DFT results

compound & symmetry & case & functional & result \\
\hline
LaFeGeO5 & C2/c, No. 15 & - & r²SCAN & formation enthalpy -2.4 eV per atom \\
tetrataenite (FeNi) & - & (101) facet & r²SCAN & surface energy γ 2.3 J m⁻² \\